ZrNb$_3$CN$_3$ (P3m1, trigonal), O$_\text{N}$ (site 1 of 3), substitution level 1/12 | MS-B86bl (remark: doubtful: it includes the strain energy of another functional's geometry) | substitution energy: -1.28 eV
Y3Cu4Si3Ge (Imm2) | r2SCAN meta-GGA | formation energy: -0.69 eV atom⁻¹
AgTlO2 (R-3m), (10-10) surface, 9.9 Å film | r2SCAN meta-GGA | surface energy γ: 1.01 J m⁻²
C49 HfSi$_2$ | DFT (PBEsol) | electronic density of states near the Fermi level (within about 0.4 eV): 0.266 states/eV per atom